DFT results

Within r²SCAN, Ba2CoFeO5 [Pma2] is found to have a crystal density of 6.03 g/cc, a cohesive energy of 5.21 eV per atom and a density of states at the Fermi energy of 0.151 per eV per atom.
CsTlF4 [No. 14] was studied in r2SCAN+rVV10, where its crystal density equals 6.04 g/cc, its ΔE vs. competing phases equals 12 meV/atom and its cohesive energy equals 3.55 eV per atom. Experiment gives CsTlF4 (Pca21) a density of 5.86 g/cm³ (X-ray).
Li3BN2 [No. 136] was studied in r²SCAN, where its crystal density equals 1.78 g/cc, its ΔE vs. competing phases equals -200 meV/atom and its cohesive energy equals 4.37 eV per atom. As measured, Li3BN2 (α, tetragonal, P42212) has a density of 1.75 g/cm³ (experimental density).
Within r²SCAN, TaReRu2 [No. 225] is found to have a crystal density of 15.50 g/cc, a cohesive energy of 6.89 eV per atom and a density of states at the Fermi energy of 1.26 per eV per atom.
Within r²SCAN, PbZrS2 [No. 194] (spin polarization neglected) is found to have a crystal density of 6.35 g/cc, a cohesive energy of 4.87 eV per atom and a density of states at the Fermi energy of 0.54 per eV per atom.
Within r2SCAN+rVV10, Rb2CO3 [No. 62] is found to have a crystal density of 3.72 g/cc, a ΔE vs. competing phases of -288 meV/atom and a cohesive energy of 4.91 eV per atom. Experiment gives Rb2CO3 (P21/c) a density of 3.5 g/cm³.
LuYF6 [No. 225] was studied in r²SCAN, where its crystal density equals 3.92 g/cc, its ΔE vs. competing phases equals 94 meV/atom and its cohesive energy equals 6.06 eV per atom.
RbRuO3 [No. 148] was studied in r2SCAN+rVV10, where its crystal density equals 5.04 g/cc, its ΔE vs. competing phases equals 27 meV/atom and its cohesive energy equals 4.61 eV per atom.
Within GGA-PBE, La2Cu2I [R-3m] is found to have a crystal density of 6.29 g/cc, a ΔE vs. competing phases of 11 meV/atom, a cohesive energy of 3.96 eV per atom and a density of states at the Fermi energy of 0.77 per eV per atom.
Within r²SCAN, alpha-Ag3VO4 is found to have a crystal density of 6.30 g/cc, a ΔE vs. competing phases of -49 meV/atom and a cohesive energy of 4.34 eV per atom.
Fe4O5 [No. 12] was studied in r2SCAN+U, where its crystal density equals 4.94 g/cc and its ΔE vs. competing phases equals 54 meV/atom.
Within r2SCAN+rVV10, SnSb2Te4 [R-3m] is found to have a crystal density of 6.37 g/cc, a ΔE vs. competing phases of 0 meV/atom and a cohesive energy of 2.90 eV per atom. When it is measured, the density is 6.493 g/cm³ (trigonal, calculated from lattice parameters).
Within r²SCAN, Sr2CuPdO4 [No. 11] is found to have a crystal density of 5.77 g/cc, a ΔE vs. competing phases of 54 meV/atom and a cohesive energy of 4.73 eV per atom.
Within r²SCAN, Mg2NiH4 [I-42m] is found to have a crystal density of 2.68 g/cc, a ΔE vs. competing phases of 41 meV/atom and a cohesive energy of 2.74 eV per atom. In experiments on Mg2NiH4 (C2/c), the density is 2.685 g/cm³.
Within r²SCAN, Mn3S4 [I41/amd] is found to have a crystal density of 3.66 g/cc, a ΔE vs. competing phases of 22 meV/atom and a cohesive energy of 4.02 eV per atom.
Within r²SCAN, Li10Ti2Ag7 [No. 139] is found to have a crystal density of 4.97 g/cc, a cohesive energy of 2.49 eV per atom and a density of states at the Fermi energy of 0.375 per eV per atom.